According to PBE, ordered AlAs₀.₅P₀.₅ (space group P4̄m2) has a G_VRH of 43.68 GPa, a polycrystalline Young's modulus (Hill) of 109.7 GPa, a C11 of 141.7 GPa, a C12 of 28.01 GPa and a C13 of 54.64 GPa.